DFT results

According to HSE, Na2MgRhF8 in Cmmm has a theoretical least direct gap of 2.28 eV.
According to HSE, LiNd₆O₄(BO₃)₃F₂ in C2/c (remark: 4f levels left out) has a theoretical least direct gap of 6.04 eV.
According to HSE, Y₄CoAt₅ in C2/m has a theoretical least direct gap of 0.34 eV.
At the HSE level, Ba₂BiO₄ in C2 shows a theoretical least direct gap of 1.38 eV, a theoretical band gap with spin-orbit coupling of 0.61 eV and a theoretical least direct gap with spin-orbit coupling of 1.35 eV.